Relaxed structures from a DFT study of a C vacancy near the interface of nitrided SiO2 on the polar faces of 4H-SiC

They can include metastable forms and reference structures, such as a clean host or a free molecule. Learned potentials proposed many of the starting structures, and made any amorphous part.

A periodic cell (C82H3N13O62Si122, charge -3, net moment 1 μB), relaxed in r2SCAN:
282
Lattice="11.0972 0 0 -0.4268 11.089 0 -0.4669 -0.38 26.8402" pbc="T T T"
C 7.995 0.729 0.554
C 2.043 2.073 0.724
C 3.299 7.302 0.706
C 0.22 7.965 0.696
C 10.141 2.956 0.804
C 6.349 6.541 0.755
N 8.391 8.83 0.838
N 5.02 1.396 0.929
C 1.227 5.072 0.862
N 5.414 9.584 0.862
N 2.462 10.264 0.943
N 10.561 10.997 0.896
N 7.108 3.632 0.973
N 4.205 4.302 0.968
N 9.268 5.844 0.975
Si 9.743 1.157 1.333
Si 5.038 7.868 1.305
Si 10.052 9.312 1.304
Si 7.117 10.026 1.266
Si 1.589 0.338 1.386
Si 6.693 1.935 1.382
Si 3.779 2.611 1.389
Si 0.774 3.35 1.446
Si 2.956 5.524 1.445
Si 8.064 7.106 1.392
Si 2.005 8.564 1.351
Si 4.155 10.775 1.384
Si 8.781 4.172 1.47
Si 5.864 4.806 1.474
Si -0.152 6.262 1.481
C 9.691 1.154 3.224
C 7.997 7.116 3.21
C 4.996 7.785 3.196
C 2.001 8.507 3.236
C 10.136 9.258 3.203
C 7.137 10.054 3.177
C 1.593 0.391 3.263
C 6.724 1.884 3.256
C 3.732 2.609 3.273
C 0.76 3.343 3.299
C 8.847 4.119 3.307
C 5.87 4.861 3.312
C 2.885 5.575 3.299
C -0.113 6.296 3.313
C 4.155 10.748 3.26
Si 6.294 0.162 3.895
Si 3.304 0.887 3.91
Si 0.309 1.617 3.899
Si 8.421 2.398 3.92
Si 5.452 3.134 3.933
Si 2.466 3.84 3.93
Si 10.551 4.57 3.949
Si 4.593 6.07 3.931
Si 1.59 6.791 3.923
Si 9.682 7.548 3.917
Si 6.715 8.307 3.872
Si 3.724 9.014 3.879
Si 0.724 9.745 3.886
Si 8.843 10.498 3.854
Si 7.586 5.422 4.033
C 6.687 8.26 5.739
C 6.292 0.148 5.793
C 3.299 0.881 5.8
C 0.309 1.601 5.787
C 8.43 2.387 5.799
C 5.459 3.13 5.807
C 2.463 3.828 5.81
C 10.596 4.551 5.811
C 4.546 6.068 5.8
C 1.583 6.789 5.81
C 9.67 7.503 5.771
C 3.708 9.011 5.783
C 0.718 9.73 5.78
C 8.838 10.477 5.755
Si 7.872 6.538 6.282
Si 1.586 0.361 6.395
Si 9.682 1.125 6.388
Si 6.729 1.894 6.409
Si 3.765 2.623 6.412
Si 0.743 3.333 6.409
Si 8.777 4.262 6.432
Si 5.996 4.947 6.447
Si 2.882 5.563 6.413
Si -0.156 6.299 6.392
Si 5.021 7.771 6.393
Si 2.006 8.508 6.413
Si 10.082 9.201 6.39
Si 7.134 9.942 6.383
Si 4.156 10.733 6.406
C 1.585 0.35 8.287
C 9.694 1.088 8.28
C 6.714 1.856 8.317
C 3.736 2.592 8.303
C 0.742 3.32 8.305
C 8.846 4.057 8.345
C 2.874 5.55 8.307
C -0.139 6.293 8.292
C 7.976 6.998 8.343
C 4.999 7.763 8.312
C 2.006 8.499 8.326
C 10.114 9.236 8.302
C 7.13 9.972 8.298
C 4.146 10.718 8.317
C 5.828 4.802 8.379
Si 7.988 0.609 8.917
Si 5.007 1.361 8.931
Si 2.038 2.067 8.882
Si 10.091 2.823 8.872
Si 7.137 3.593 8.936
Si 1.158 5.086 8.884
Si 9.251 5.789 8.928
Si 6.289 6.524 8.939
Si 3.297 7.266 8.943
Si 0.285 8.001 8.935
Si 8.4 8.711 8.9
Si 5.429 9.474 8.931
Si 2.434 10.221 8.942
Si -0.55 10.957 8.915
Si 4.149 4.317 8.952
C 10.098 2.811 10.74
C -0.107 -0.116 10.842
C 7.991 0.619 10.838
C 4.996 1.355 10.846
C 2.047 2.053 10.759
C 1.163 5.092 10.764
C 8.416 8.768 10.838
C 7.139 3.583 10.856
C 4.135 4.312 10.884
C 9.278 5.785 10.862
C 6.269 6.534 10.867
C 3.28 7.258 10.874
C 0.281 8.004 10.868
C 5.417 9.472 10.854
C 2.427 10.215 10.873
Si 0.735 3.319 11.157
Si 9.713 1.125 11.433
Si 6.706 1.861 11.44
Si 8.871 4.049 11.435
Si 7.991 7.034 11.428
Si 7.128 9.983 11.445
Si 1.59 0.379 11.489
Si 3.705 2.587 11.464
Si 5.862 4.811 11.476
Si 2.842 5.527 11.49
Si -0.123 6.262 11.485
Si 4.989 7.738 11.492
Si 1.985 8.481 11.483
Si 10.113 9.264 11.465
Si 4.145 10.713 11.457
C 0.743 3.316 12.89
C 6.687 1.867 13.326
C 8 7.045 13.318
C 9.728 1.153 13.351
C 3.691 2.595 13.392
C 8.905 4.036 13.378
C 5.905 4.819 13.415
C 4.968 7.713 13.434
C 1.969 8.475 13.389
C 10.115 9.297 13.399
C 7.111 9.995 13.353
C 4.137 10.7 13.365
C 1.593 0.403 13.508
C 2.826 5.493 13.451
C -0.125 6.241 13.465
Si 6.257 0.143 13.947
Si 0.36 1.825 13.906
Si 8.411 2.345 13.931
Si 2.218 3.724 13.903
Si -0.372 4.37 13.906
Si 7.664 5.318 13.93
Si 3.687 8.972 13.937
Si 8.806 10.537 13.947
Si 3.334 0.873 14.014
Si 5.427 3.114 13.991
Si 9.678 7.569 13.958
Si 6.701 8.251 13.977
Si 4.555 5.954 14.059
Si 1.568 6.721 14.088
Si 0.716 9.735 14.07
C 0.737 3.288 15.212
H 6.715 8.248 15.462
O 8.39 2.176 15.582
O 7.949 5.441 15.561
O 3.49 8.938 15.572
O 8.556 10.718 15.598
N 6.3 0.391 15.707
O 3.637 0.952 15.652
O 4.555 5.677 15.718
N 9.513 7.765 15.686
N 5.379 3.09 15.77
N 0.735 9.429 15.84
N 1.631 6.793 15.887
Si 7.924 0.737 16.192
Si 5.059 1.45 16.296
H 0.719 3.263 16.302
Si 2.132 8.438 16.297
Si 8.984 6.314 16.438
Si 5.014 4.484 16.732
O 10.351 5.44 16.746
Si -0.621 8.769 16.706
Si 0.609 6.26 17.191
O 6.117 5.159 17.737
O 7.923 0.855 17.779
O 3.917 3.926 17.843
O 8.219 6.77 17.766
O 0.028 7.686 17.752
O 2.587 8.437 17.835
O 9.754 9.678 17.847
O 4.905 1.502 17.923
Si 6.871 6.343 18.528
O 1.161 5.661 18.626
O 5.951 7.671 18.705
O 0.281 0.645 18.825
Si 3.998 2.581 18.752
O 2.51 1.991 18.971
Si 10.007 10.467 19.224
Si 7.622 0.384 19.279
O 6.03 10.337 19.337
Si 2.465 8.858 19.369
O 2.079 10.429 19.404
Si 1.716 0.745 19.576
O 9.004 -0.236 19.804
Si 5.535 8.834 19.755
O 7.427 5.814 19.946
Si 0.675 6.383 20.034
O 3.944 8.776 20.007
O 7.406 1.738 20.134
O 10.131 6.223 20.12
O 1.428 7.844 20.108
O 4.622 2.794 20.22
O -0.379 9.816 20.569
Si 8.797 5.525 20.76
O 8.919 3.894 20.861
O 1.394 0.885 21.172
O 6.224 8.449 21.157
Si 7.909 2.71 21.342
O 1.174 5.659 21.397
Si 5.119 2.613 21.746
Si 0.201 10.687 21.84
O 6.538 3.39 21.896
O 5.448 1.075 22.157
O 8.569 6.138 22.224
O 7.598 10.423 22.159
O 8.643 1.834 22.489
Si 6.608 9.207 22.519
O 3.965 3.115 22.738
O 10.513 0.051 22.778
O 1.266 9.926 22.79
Si 8.956 0.331 23.02
Si 1.272 5.79 23.008
O 5.315 9.819 23.258
O 2.318 6.938 23.438
Si 5.29 0.25 23.549
O 1.824 4.377 23.532
Si 7.73 6.603 23.509
O 7.345 8.16 23.453
O 6.396 5.701 23.654
O -0.12 6.131 23.732
O 3.723 0.239 23.85
Si 3.172 3.662 24.036
Si 2.04 10.375 24.16
O 8.6 0.007 24.572
O 4.582 7.321 24.608
O 4.195 4.686 24.743
O 6.15 0.888 24.774
Si 5.287 5.872 24.819
O 8.636 6.53 24.816
Si 2.991 7.53 24.784
O 2.586 9.071 24.905
O 2.643 2.529 25.048
O 1.506 0.145 25.111
Si 10.127 6.05 25.124
O -0.047 2.161 25.204
O 8.29 2.367 25.33
O 9.991 4.461 25.431
Si 7.606 0.879 25.55
Si 1.423 1.66 25.709
Si 9.745 2.912 25.846
O 2.557 6.714 26.111
O -0.276 7.159 26.11
O 6.103 5.897 26.188
H 0.809 4.687 26.612

A periodic cell (C82H3N13O62Si122, charge -3, net moment 1 μB), relaxed in r2SCAN:
282
Lattice="11.0972 0 0 -0.4268 11.089 0 -0.4669 -0.38 26.8402" pbc="T T T"
C 7.994 0.696 0.548
C 2.036 2.049 0.712
C 3.304 7.281 0.716
C 0.223 7.941 0.698
C 10.148 2.923 0.779
C 6.351 6.511 0.771
N 5.011 1.366 0.919
N 7.103 3.597 0.949
C 1.225 5.052 0.865
N 8.388 8.788 0.868
N 5.415 9.555 0.87
N 2.46 10.239 0.941
N 10.558 10.964 0.889
N 4.199 4.274 0.958
N 9.269 5.818 0.979
Si 9.744 1.129 1.322
Si 5.044 7.842 1.318
Si 10.053 9.282 1.31
Si 7.118 9.993 1.276
Si 1.585 0.314 1.378
Si 6.687 1.903 1.371
Si 3.77 2.584 1.378
Si 0.77 3.327 1.437
Si 8.783 4.132 1.441
Si 2.958 5.5 1.446
Si 8.065 7.062 1.428
Si 2.006 8.541 1.355
Si 4.152 10.75 1.383
Si 5.862 4.767 1.465
Si -0.152 6.242 1.485
C 9.691 1.126 3.21
C 6.716 1.85 3.241
C 5.01 7.758 3.214
C 2.005 8.488 3.241
C 10.138 9.236 3.21
C 7.14 10.019 3.191
C 1.586 0.372 3.255
C 3.717 2.582 3.26
C 0.754 3.328 3.291
C 8.859 4.063 3.257
C 5.869 4.811 3.298
C 2.896 5.555 3.304
C -0.111 6.283 3.318
C 8.002 7.052 3.266
C 4.152 10.723 3.26
Si 6.292 0.136 3.892
Si 3.295 0.864 3.904
Si 0.301 1.605 3.892
Si 8.416 2.363 3.908
Si 5.434 3.09 3.92
Si 2.458 3.821 3.925
Si 10.535 4.553 3.944
Si 4.615 6.034 3.933
Si 1.597 6.772 3.924
Si 9.691 7.532 3.925
Si 6.731 8.269 3.886
Si 3.729 8.99 3.882
Si 0.728 9.732 3.885
Si 8.847 10.483 3.856
Si 7.598 5.301 4.043
C 6.283 0.121 5.791
C 3.286 0.862 5.795
C 0.294 1.612 5.78
C 8.396 2.374 5.771
C 5.406 3.062 5.79
C 2.437 3.826 5.805
C 10.518 4.582 5.796
C 4.621 6.028 5.806
C 1.603 6.782 5.81
C 9.716 7.562 5.793
C 6.728 8.247 5.777
C 3.728 8.987 5.786
C 0.736 9.74 5.781
C 8.844 10.488 5.76
Si 8.508 4.403 6.346
Si 1.576 0.374 6.392
Si 9.659 1.155 6.376
Si 6.718 1.875 6.394
Si 3.731 2.603 6.405
Si 0.687 3.363 6.394
Si 6.065 4.792 6.432
Si 2.912 5.549 6.409
Si -0.146 6.292 6.392
Si 8.017 6.828 6.42
Si 5.037 7.745 6.406
Si 2.016 8.504 6.415
Si 10.112 9.253 6.403
Si 7.143 9.963 6.396
Si 4.15 10.72 6.406
C 1.578 0.372 8.284
C 9.68 1.12 8.273
C 6.701 1.872 8.309
C 3.722 2.605 8.299
C 0.722 3.346 8.293
C 8.804 4.112 8.307
C 2.872 5.563 8.303
C -0.143 6.314 8.291
C 4.997 7.774 8.317
C 2.005 8.513 8.326
C 10.116 9.271 8.313
C 7.127 10.001 8.308
C 4.138 10.728 8.316
C 5.822 4.819 8.374
C 7.982 7.071 8.376
Si 10.058 2.872 8.836
Si -0.13 -0.093 8.917
Si 7.978 0.641 8.917
Si 4.997 1.376 8.926
Si 2.022 2.092 8.874
Si 7.128 3.613 8.931
Si 4.144 4.333 8.946
Si 1.151 5.104 8.877
Si 9.246 5.809 8.925
Si 6.282 6.539 8.941
Si 3.292 7.278 8.944
Si 0.282 8.024 8.937
Si 8.406 8.772 8.937
Si 5.424 9.492 8.934
Si 2.426 10.239 8.941
C 10.08 2.842 10.719
C -0.115 -0.088 10.844
C 7.981 0.643 10.838
C 4.986 1.372 10.842
C 2.035 2.075 10.753
C 1.157 5.113 10.758
C 7.128 3.6 10.856
C 4.128 4.33 10.88
C 9.27 5.812 10.859
C 6.269 6.552 10.865
C 3.275 7.276 10.873
C 0.275 8.027 10.869
C 8.414 8.799 10.857
C 5.411 9.49 10.855
C 2.419 10.235 10.872
Si 0.72 3.341 11.145
Si 9.703 1.156 11.425
Si 6.695 1.882 11.439
Si 8.858 4.072 11.427
Si 7.987 7.058 11.434
Si 1.582 0.403 11.487
Si 3.695 2.605 11.459
Si 5.855 4.827 11.474
Si 2.835 5.544 11.486
Si -0.13 6.283 11.481
Si 4.984 7.756 11.49
Si 1.98 8.5 11.482
Si 10.113 9.292 11.472
Si 7.118 10.01 11.453
Si 4.137 10.733 11.455
C 0.73 3.336 12.88
C 9.719 1.177 13.345
C 6.677 1.887 13.326
C 7.994 7.067 13.32
C 3.682 2.614 13.387
C 8.896 4.057 13.373
C 5.897 4.838 13.414
C 2.819 5.512 13.447
C 4.962 7.731 13.433
C 1.963 8.494 13.388
C 10.111 9.32 13.402
C 7.104 10.017 13.356
C 4.13 10.719 13.364
C 1.586 0.424 13.506
C -0.132 6.261 13.461
Si 6.249 0.164 13.947
Si 0.351 1.846 13.9
Si 8.401 2.367 13.928
Si 2.207 3.743 13.894
Si -0.381 4.39 13.9
Si 7.657 5.337 13.929
Si 3.681 8.991 13.935
Si 8.801 10.561 13.946
Si 3.326 0.893 14.012
Si 5.417 3.133 13.989
Si 9.673 7.589 13.958
Si 6.694 8.271 13.978
Si 4.547 5.972 14.06
Si 1.562 6.739 14.085
Si 0.713 9.755 14.072
C 0.729 3.308 15.204
H 6.707 8.268 15.463
O 8.381 2.198 15.58
O 7.945 5.459 15.559
O 3.488 8.953 15.57
O 8.553 10.741 15.596
N 6.294 0.409 15.707
O 3.63 0.97 15.65
O 4.547 5.693 15.719
N 9.511 7.782 15.686
N 5.369 3.106 15.767
N 0.736 9.444 15.84
N 1.627 6.808 15.883
Si 7.918 0.757 16.19
Si 5.052 1.466 16.295
H 0.712 3.283 16.294
Si 2.131 8.45 16.296
Si 8.983 6.33 16.436
Si 5.007 4.498 16.731
O 10.349 5.455 16.743
Si -0.62 8.783 16.705
Si 0.607 6.273 17.189
O 6.119 5.166 17.732
O 7.92 0.867 17.778
O 3.915 3.939 17.849
O 8.22 6.783 17.766
O 0.027 7.7 17.751
O 2.59 8.439 17.833
O 9.754 9.695 17.842
O 4.902 1.516 17.922
Si 6.873 6.347 18.526
O 1.162 5.67 18.621
O 5.949 7.671 18.703
O 0.284 0.658 18.831
Si 4 2.594 18.757
O 2.514 2 18.984
Si 10.01 10.478 19.223
Si 7.623 0.39 19.277
O 6.035 10.337 19.334
Si 2.467 8.863 19.367
O 2.079 10.433 19.396
Si 1.721 0.749 19.581
O 9.008 -0.225 19.802
Si 5.537 8.836 19.752
O 7.433 5.809 19.941
Si 0.68 6.385 20.035
O 3.947 8.784 20.006
O 7.405 1.741 20.134
O 10.136 6.222 20.123
O 1.433 7.847 20.108
O 4.631 2.805 20.223
O -0.376 9.816 20.562
Si 8.801 5.522 20.76
O 8.926 3.891 20.864
O 6.228 8.44 21.15
O 1.402 0.878 21.178
Si 7.917 2.706 21.344
O 1.184 5.659 21.396
Si 5.129 2.612 21.747
Si 0.206 10.677 21.838
O 6.548 3.387 21.903
O 5.456 1.071 22.15
O 8.569 6.136 22.222
O 7.603 10.409 22.152
O 8.65 1.821 22.484
Si 6.609 9.196 22.514
O 3.978 3.11 22.744
O 10.517 0.037 22.777
O 1.27 9.908 22.784
Si 8.96 0.317 23.015
Si 1.282 5.782 23.009
O 5.314 9.81 23.245
O 2.325 6.93 23.446
Si 5.291 0.241 23.539
O 1.837 4.37 23.531
Si 7.734 6.594 23.512
O 7.339 8.149 23.454
O 6.406 5.685 23.666
O -0.114 6.113 23.731
O 3.723 0.231 23.833
Si 3.182 3.653 24.041
Si 2.047 10.361 24.152
O 8.601 -0.015 24.565
O 4.592 7.305 24.614
O 6.149 0.87 24.769
O 4.205 4.672 24.757
Si 5.298 5.858 24.832
O 8.645 6.527 24.814
Si 3.003 7.521 24.79
O 2.604 9.064 24.901
O 2.648 2.515 25.046
O 1.511 0.128 25.103
Si 10.132 6.033 25.123
O -0.039 2.147 25.177
O 8.292 2.342 25.318
O 9.987 4.442 25.426
Si 7.606 0.855 25.545
Si 1.425 1.643 25.697
Si 9.75 2.887 25.827
O 2.568 6.707 26.118
O -0.268 7.138 26.111
O 6.116 5.891 26.201
H 0.809 4.678 26.616

A periodic cell (C82H3N13O62Si122, charge -2), relaxed in r2SCAN:
282
Lattice="11.0972 0 0 -0.4268 11.089 0 -0.4669 -0.38 26.8402" pbc="T T T"
C 7.964 0.686 0.544
C 1.989 2.043 0.719
C 6.305 6.51 0.737
C 3.26 7.279 0.7
C 0.18 7.931 0.706
C 10.097 2.925 0.807
N 4.975 1.366 0.914
N 7.061 3.591 0.935
N 4.129 4.264 0.907
C 1.171 5.047 0.87
N 8.345 8.771 0.889
N 5.381 9.56 0.858
N 2.422 10.236 0.942
N 10.517 10.949 0.905
N 9.213 5.809 1.013
Si 9.705 1.118 1.326
Si 5.002 7.847 1.293
Si 1.966 8.536 1.349
Si 10.012 9.267 1.319
Si 7.08 9.993 1.269
Si 1.548 0.306 1.378
Si 6.654 1.894 1.354
Si 3.724 2.579 1.363
Si 0.727 3.322 1.447
Si 5.788 4.759 1.384
Si 2.907 5.498 1.424
Si 8.006 7.055 1.431
Si 4.116 10.749 1.372
Si 8.726 4.126 1.459
Si -0.2 6.233 1.493
C 9.665 1.117 3.22
C 6.692 1.846 3.228
C 3.681 2.581 3.248
C 5.764 4.805 3.196
C 4.971 7.772 3.19
C 1.967 8.483 3.237
C 10.095 9.212 3.228
C 7.107 10.025 3.189
C 1.555 0.362 3.261
C 0.709 3.327 3.309
C 8.777 4.072 3.314
C 2.848 5.557 3.284
C -0.16 6.271 3.336
C 7.929 7.038 3.29
C 4.121 10.725 3.252
Si 6.259 0.141 3.887
Si 3.271 0.866 3.898
Si 0.28 1.594 3.898
Si 8.385 2.336 3.909
Si 5.407 3.092 3.894
Si 2.432 3.826 3.917
Si 10.483 4.547 3.95
Si 4.565 6.053 3.903
Si 1.561 6.768 3.92
Si 9.631 7.503 3.934
Si 6.675 8.294 3.881
Si 3.691 8.995 3.873
Si 0.694 9.719 3.888
Si 8.817 10.471 3.861
Si 7.41 5.29 3.951
C 5.493 3.129 5.749
C 6.267 0.146 5.788
C 3.297 0.888 5.79
C 0.304 1.597 5.787
C 8.43 2.266 5.79
C 2.445 3.84 5.796
C 10.467 4.552 5.826
C 4.652 6.074 5.757
C 1.58 6.769 5.808
C 9.618 7.479 5.819
C 6.669 8.35 5.775
C 3.693 9.009 5.78
C 0.706 9.718 5.785
C 8.84 10.456 5.766
Si 6.471 5.004 6.237
Si 1.59 0.367 6.397
Si 9.701 1.081 6.4
Si 6.7 1.878 6.395
Si 3.794 2.647 6.385
Si 0.716 3.339 6.409
Si 2.954 5.562 6.393
Si -0.162 6.276 6.417
Si 4.996 7.774 6.396
Si 2 8.498 6.418
Si 10.086 9.213 6.418
Si 7.122 10.016 6.41
Si 4.14 10.733 6.406
Si 8.693 4.018 6.479
Si 7.835 7.018 6.492
C 1.609 0.37 8.285
C 9.716 1.101 8.29
C 6.73 1.874 8.309
C 3.774 2.618 8.277
C 0.764 3.336 8.296
C 5.943 4.849 8.297
C 2.918 5.566 8.286
C -0.115 6.303 8.301
C 5.017 7.782 8.312
C 2.021 8.51 8.327
C 10.138 9.261 8.32
C 7.146 10.007 8.317
C 4.157 10.732 8.315
C 8.879 4.065 8.36
C 8.012 7.087 8.397
Si -0.092 -0.105 8.933
Si 8.004 0.642 8.934
Si 5.028 1.379 8.926
Si 2.076 2.093 8.871
Si 10.13 2.834 8.89
Si 7.158 3.612 8.945
Si 4.235 4.352 8.887
Si 1.201 5.096 8.879
Si 9.284 5.805 8.947
Si 3.32 7.281 8.944
Si 5.441 9.497 8.941
Si 2.452 10.236 8.947
Si 6.305 6.544 8.952
Si 0.309 8.018 8.95
Si 8.434 8.789 8.966
C 2.078 2.075 10.748
C 10.125 2.828 10.747
C 8.014 0.643 10.848
C 5.021 1.371 10.838
C 4.184 4.338 10.843
C 1.195 5.109 10.754
C -0.08 -0.094 10.852
C 7.167 3.598 10.86
C 9.297 5.805 10.861
C 6.298 6.559 10.868
C 3.305 7.278 10.869
C 0.302 8.022 10.873
C 8.442 8.801 10.87
C 5.439 9.492 10.858
C 2.449 10.232 10.872
Si 0.766 3.337 11.158
Si 9.738 1.145 11.448
Si 6.726 1.881 11.449
Si 3.739 2.614 11.448
Si 8.894 4.063 11.445
Si 8.014 7.059 11.446
Si 1.619 0.403 11.495
Si 5.894 4.83 11.477
Si 2.88 5.543 11.475
Si -0.094 6.278 11.489
Si 5.012 7.759 11.498
Si 2.01 8.499 11.489
Si 10.145 9.289 11.488
Si 7.144 10.011 11.467
Si 4.166 10.734 11.461
C 0.768 3.335 12.888
C 6.709 1.887 13.33
C 8.024 7.065 13.323
C 9.753 1.174 13.359
C 3.718 2.619 13.376
C 8.93 4.055 13.38
C 5.929 4.839 13.411
C 2.854 5.51 13.435
C 4.991 7.733 13.435
C 1.993 8.493 13.388
C 10.14 9.319 13.409
C 7.132 10.017 13.364
C 4.16 10.72 13.365
C 1.619 0.424 13.505
C -0.1 6.258 13.459
Si 0.387 1.846 13.909
Si 8.432 2.364 13.939
Si 2.246 3.744 13.897
Si -0.345 4.388 13.909
Si 7.686 5.336 13.935
Si 3.709 8.992 13.941
Si 6.277 0.166 13.957
Si 3.359 0.898 14.009
Si 5.448 3.135 13.993
Si 9.703 7.587 13.965
Si 6.723 8.27 13.985
Si 8.829 10.559 13.961
Si 4.577 5.971 14.059
Si 1.595 6.737 14.085
Si 0.743 9.754 14.079
C 0.768 3.309 15.21
H 6.735 8.263 15.469
O 3.656 0.978 15.644
O 8.409 2.197 15.587
O 7.967 5.457 15.561
O 3.511 8.954 15.573
O 8.574 10.742 15.606
N 6.318 0.413 15.712
O 4.566 5.691 15.712
N 9.532 7.779 15.687
N 5.394 3.109 15.767
N 0.759 9.441 15.841
N 1.653 6.804 15.88
Si 7.94 0.76 16.203
Si 5.075 1.471 16.301
H 0.752 3.285 16.3
Si 2.155 8.447 16.302
Si 9.003 6.328 16.442
Si 5.023 4.5 16.733
O 10.372 5.453 16.733
Si -0.599 8.782 16.709
Si 0.629 6.268 17.188
O 6.131 5.173 17.729
O 0.051 7.696 17.747
O 7.933 0.878 17.788
O 3.924 3.939 17.841
O 8.236 6.782 17.767
O 2.609 8.433 17.837
O 9.767 9.688 17.842
O 4.917 1.522 17.924
Si 6.883 6.356 18.523
O 1.171 5.663 18.623
O 5.961 7.683 18.69
O 0.288 0.654 18.83
Si 4.004 2.596 18.756
O 2.52 1.993 18.975
Si 10.014 10.474 19.223
Si 7.629 0.394 19.285
O 6.035 10.347 19.332
Si 2.476 8.859 19.372
O 2.083 10.428 19.396
Si 1.725 0.746 19.578
Si 5.544 8.841 19.745
O 9.01 -0.234 19.803
O 7.432 5.818 19.94
Si 0.681 6.383 20.032
O 3.956 8.782 20.01
O 7.412 1.743 20.146
O 10.136 6.225 20.114
O 1.441 7.84 20.109
O 4.624 2.815 20.225
O -0.374 9.811 20.562
Si 8.8 5.534 20.758
O 8.917 3.904 20.879
O 6.243 8.445 21.14
O 1.404 0.875 21.176
Si 7.911 2.716 21.355
O 1.168 5.653 21.398
Si 5.116 2.616 21.75
Si 0.2 10.679 21.834
O 6.537 3.387 21.914
O 5.431 1.072 22.148
O 8.565 6.164 22.215
O 7.578 10.438 22.156
O 8.647 1.84 22.503
Si 6.598 9.21 22.505
O 10.508 0.042 22.768
O 3.964 3.11 22.752
O 1.255 9.909 22.791
Si 8.954 0.33 23.014
Si 1.262 5.781 23.008
O 5.286 9.805 23.227
O 2.292 6.943 23.44
Si 5.267 0.235 23.53
O 1.825 4.377 23.54
Si 7.717 6.618 23.497
O 7.332 8.175 23.457
O 6.38 5.716 23.637
O -0.133 6.101 23.74
O 3.704 0.232 23.85
Si 3.167 3.655 24.046
Si 2.022 10.366 24.157
O 8.603 -0.006 24.569
O 4.557 7.316 24.62
O 6.131 0.852 24.766
O 4.196 4.676 24.761
Si 5.278 5.874 24.807
O 8.616 6.531 24.809
Si 2.966 7.528 24.784
O 2.567 9.069 24.92
O 1.481 0.137 25.106
O 2.616 2.525 25.057
Si 10.099 6.033 25.117
O -0.081 2.156 25.203
O 8.252 2.344 25.336
Si 7.585 0.846 25.534
O 9.938 4.45 25.453
Si 1.391 1.65 25.696
Si 9.705 2.895 25.842
O 2.522 6.704 26.107
O -0.311 7.13 26.125
O 6.113 5.918 26.173
H 0.742 4.668 26.621
